Simulation summary

Calculations on the Ga2Te3/Ga2Te3 bilayer with α-In2Se3-type layers, sixfold sides facing each other and stacking sequence AbBcA BaCcB (registry given bottom first, anions in caps) with HSE06 on r2SCAN+rVV10 geometries (remark: not checked against measurements; a layer's own planes slip at some shifts, so it may keep its form only by symmetry) yield a VBM with respect to the top-side vacuum level (at 0.30 of the way from Γ to M) of -4.567 eV, a layer-projected weight of the valence band maximum (VBM) on layer 1 from the bottom of 74 %, a layer-projected weight of the valence band maximum (VBM) on layer 2 from the bottom of 26 %, an E_C − E_vac (vacuum above, CBM at k = Γ + 0.91(M − Γ)) of -3.990 eV, a share of the CBM partial charge density in layer 1 from the bottom of 33 % and a share of the CBM partial charge density in layer 2 from the bottom of 67 %.
Calculations on interstitial Co in Al8SbAs7 (F-43m) (an ordered alloy) with HSE06 (remark: this charge state isn't settled) yield a minimum Co–Al interatomic distance in charge state +1 of 2.55 Å.
Calculations on a defect pair of the O vacancy and H in an interstitial position in anatase TiO2 (I41/amd, No. 141) (charge +1, C2v symmetry, local vibrational mode: the highest of 2) with RPBE at r2SCAN's lattice (remark: the H fills the vacancy) yield a harmonic wavenumber for a supercell of 72 lattice sites with single-k-point sampling of 1329 cm^-1.
Calculations on oxygen vacancy near the a-Hf0.5Zr0.5O2/a-SiO2 interface (1.9 Å into the amorphous SiO2 from interface 1, total charge 0, reaction: Si-Si + H2 → Si-H + H-Si) with r2SCAN (remark: one path at one site in one model; may include a change elsewhere in the stack; not checked against measurements) yield a relative energy of the initial state (zero: separated neutral site and H2 gas molecule) of 0.02 eV, a transition-state energy relative to the isolated neutral site and gas-phase H2 of 2.72 eV and an energy change from the isolated neutral site and gaseous H2 to the final state of 0.64 eV.
With r2SCAN+SOC + Boltzmann transport, we obtain for orthorhombic CaAu2 intermetallic (Imma, No. 74) (remark: the same calculation in r2SCAN missed its lab check) a ρ_ph along the a axis at 373 K of 12.9 μΩ·cm, a ρ_b(373 K), phonon-limited of 23.9 μΩ·cm, a phonon-limited electrical resistivity along c at 373 K of 16.4 μΩ·cm and an average electrical resistivity over crystal directions at 373 K, phonon scattering only of 16.6 μΩ·cm.
With HSE06//r2SCAN+rVV10, we obtain for the removal of one surface atom as ZrBr4(g) on initially uncovered monoclinic-phase ZrO2 (-111) facet following adsorption of 5.3 HBr per square nanometre (cell area 1.33 nm²) (remark: not checked against measurements; a rebuilt layer, which a real surface needn't reach; an upper bound) a lowest removal energy found among the sites, with any ligands supplied by the surface of 4.53 eV.
Calculations on an MFM capacitor of tetragonal (P4mm) PbTiO3 (001) with its Ni-terminated NiAl(001) top and bottom electrodes shorted (16 cation planes, TiO2/PbO terminated (bottom/top), CsCl-type NiAl electrodes strained to the film, abrupt monodomain model, P pointing toward the top interface, planes counted from the interface P points away from) with r2SCAN+rVV10 (remark: not checked against measurements) yield a PDOS of cation plane 7 at the Fermi level of 1e-06 per eV per cation, a PDOS of cation plane 8 at the Fermi level of 1.3e-07 per eV per cation, a PDOS of cation plane 9 at the Fermi level of 2e-06 per eV per cation, a PDOS of cation plane 10 at the Fermi level of 1.8e-06 per eV per cation, a PDOS of cation plane 11 at the Fermi level of 4.1e-05 per eV per cation and a PDOS of cation plane 12 at the Fermi level of 7e-05 per eV per cation.
Calculations on Co in an interstitial position in 4H-SiC (4H polytype, charge state +1, spin S = 2/2) with PBEsol yield an interatomic distance r between Co and its 4th–6th closest Si atoms of 2.49 Å and a k_stretch(Co–Si) for the 4th–6th nearest Si of 2.4 eV/Å².
With rev-vdW-DF2, we obtain for the band of the wag of NH2 bonded to Si (one mode per cell) at the reacting site before the step N-H* + N-Hf(NH2)3* → (N)2Hf(NH2)2* + NH3 (earlier: HfCl4 binds at N-H and loses Cl as HCl, then NH3 replaces the grafted group's Cl with NH2, releasing HCl (three times)) on (0001) face of beta-Si3N4 carrying 6.0 NH2 sites and 6.0 NH sites per nm² (simulation cell of 1.5 nm²) (remark: not checked against measurements; less sure, as it couples to atoms that were held) an out-of-plane IR intensity per cell of 4.5 km/mol.
Calculations on a C atom (in C8H24N4Ta; bonded to 3 H and N; one of 8 alike) of reacted Ta(NMe2)5 (split into C8H24N4Ta (on O) and C2H6N (on Si)) on dehydrated amorphous SiO2 surface exposing strained silicon atoms and bearing 1.4 free OH groups per square nanometer (0.69 nm⁻² coverage) with r2SCAN ΔSCF on r2SCAN+rVV10 geometries (remark: not checked against measurements; one small patch, and a learned potential made the glass; the surface is metastable, as it has a lower form; other products may be lower) yield a ΔBE(C 1s) referenced to C with 3 H neighbors and one N neighbor in gaseous Ta(NMe2)5 of 0.20 eV.
Calculations on Os migration by the vacancy mechanism in Ti5Si3 (P63/mcm) (on Ti's site, paired with a vacancy of Ti, rich limits set by the pure elements or spontaneous vacancies, ignoring other compounds) with optB86b-vdW on r2SCAN geometries (remark: the same calculation in r2SCAN missed its lab check; diffusion in real samples may be far faster) yield an activation energy of diffusion with equilibrium vacancies, Ti-rich of 5.77 eV and an activation energy of diffusion with equilibrium vacancies, Si-rich of 4.53 eV.
Calculations on a defect pair of Sr substituting for Hf and H in an interstitial position in orthorhombic hafnium oxide (HfO2) (Pca21, No. 29) (charge 0, spin 1/2, about C1 symmetry, nucleus: Hf with 7 O at 2.02 to 2.24 Å, 3.1 Å from the atom with the most spin) with PBEsol on HSE06 geometries (remark: this charge is never the stable one; the electron may be partly the host's own; the isotropic part lacks core polarization) yield a ¹⁷⁷Hf Fermi contact hyperfine interaction of -6.34 MHz and an axial part (A∥ − A_iso)/2 of the ¹⁷⁷Hf hyperfine tensor of -0.23 MHz.
With RPBE//rev-vdW-DF2, we obtain for Mo(NH3)P(PF3)* dissociation to Mo(NH3)(PF3)* and P* on the Mo/N termination of β-Mo2N(001) an energy barrier for the surface reaction from the adsorbed initial state of 0.57 eV.
Calculations on Na on Mo's site in MoP (P-6m2) with r2SCAN yield a net Bader charge of sodium of 0.78 e, a local magnetic moment on Na of 0 μ_B, a relaxation volume of 6.7 Å^3, a minimum Na-P distance of 2.55 Å and a minimum Na-Mo distance of 3.18 Å.
Calculations on a lone Mn adatom on 3% biaxially compressed W(110) with r2SCAN+rVV10 (remark: this method missed its lab check on metal adatoms) yield an E_b of the adatom relative to the free atom (negative = bound) of -3.464 eV.
Calculations on the gas-phase dissociative electron attachment e⁻ + AsMe2(SiMe3) → AsMe(SiMe3)⁻ + CH3 with r2SCAN-D4//ωB97X-D3(BJ) (remark: not checked against measurements) yield a thermochemical threshold at 0 K of 1.22 eV.
Calculations on the reaction SiH3* → SiH2* + H* (decomposition of an adsorbed fragment; the group's H moves to a surface P atom that is three or more bonds from its site, and its Si atom bonds to a surface In atom that is two bonds from its site) at two bonded surface atoms (In-SiH3 and P-H) on otherwise clean InP(110) (1.47 nm² cell) with RPBE//r2SCAN+rVV10 (remark: r2SCAN+rVV10 missed its lab check on barriers) yield an energy barrier of 1.43 eV and a reverse barrier of 0.77 eV.
Calculations on the gas-phase dissociative electron attachment e⁻ + Sn(dmae)2 → Sn(dmae)⁻ (rearranged) + dmae (dmae: 2-dimethylaminoethoxo) with r2SCAN-D4//ωB97X-D3(BJ) (remark: not checked against measurements) yield a thermochemical threshold at 0 K of 3.24 eV.
With harmonic transition-state theory on RPBE//rev-vdW-DF2, we obtain for loss of one I atom from adsorbed AlCl2I to the surface, forming AlCl2* and I*, on Al-terminated Ni2Al3(10-11) a decadic logarithm of the forward rate coefficient in s⁻¹ at 200 °C of 10.0, a decadic logarithm of the forward rate coefficient in s⁻¹ at 300 °C of 10.5, a decadic logarithm of the forward rate coefficient in s⁻¹ at 400 °C of 10.9, a base-10 logarithm of the per-site reverse rate constant in s⁻¹ at 300 °C and unit coverages of 8.9 and a log10 of the reactive uptake coefficient per gas-surface collision at T = 300 °C of 0.0.
Calculations on an O atom (bonded to 1 In and 3 Zn at 1.97 to 2.25 Å) in amorphous In-Ga-Zn-O (In:Ga:Zn = 1:1:2) (defect-free, melt-quenched sample 8) with r2SCAN with semicore states (remark: such values missed their lab check; a learned potential made the glass) yield a ¹⁷O NMR quadrupolar coupling parameter C_Q of 3.21 MHz.
With DD-PBE0 on HSE06 geometries, we obtain for Ni on Sn's site in rutile SnO2 (P42/mnm) (charge -2, spin 1, about D2h symmetry, nucleus: Ni with 6 O at 2.08 to 2.09 Å, part of the defect and with the most spin) (remark: transition-metal guests' couplings missed their lab check; much of the isotropic part may be the PAW potential's error; the orbital term is left out, and may be large) an isotropic ⁶¹Ni hyperfine interaction of 73.2 MHz.
Calculations on an ordered monolayer of the phosphonic acid C6H7O3P (R-PO(OH)2 → RPO3H* + ½ H2, R = phenyl) on bare RuAl(110) (3.99 molecules per nm², 2 per cell) with optB88-vdW on rev-vdW-DF2 geometries (remark: not checked against measurements; r2SCAN+rVV10's magnetism here may be an artefact; noisy by about 0.05 eV) yield a bare-substrate work function of 4.92 eV.
Calculations on Re substituting for Al in monoclinic Al7BN8 (Cm, No. 8) (ordered compound, not a random alloy, Wyckoff site 4b, 4 × N at d_avg = 1.90 Å) with DD-RSH-CAM yield a ZPL energy for hole capture by the +1 charge state of 3.08 eV, a structural relaxation energy after a defect of charge +1 captures a hole of 1.21 eV, an average phonon energy for hole capture in charge state +1 of 68 meV, a lower-bound estimate of the Huang–Rhys parameter S for hole trapping in charge state +1 of 17.8, a classical barrier for nonradiative hole capture in charge state +1 of 0.73 eV and a vertical emission energy for radiative hole capture by the +1 state of 1.88 eV.
With optB88-vdW//rev-vdW-DF2, we obtain for HI on the (101) face of Al/Cu-terminated θ-CuAl2 (remark: the same calculation in rev-vdW-DF2 missed its lab check on binding energies; some starts fell apart, so it may be short-lived) a ΔG_ads (harmonic approximation, 200 °C, 10 Pa) of 0.69 eV, a ΔG_ads (harmonic approximation, 300 °C, 10 Pa) of 0.90 eV and a ΔG_ads (harmonic approximation, 400 °C, 10 Pa) of 1.10 eV.